According to rVV10, MoPtS3Se (Pm) has a volume of 21.1 Å³/atom.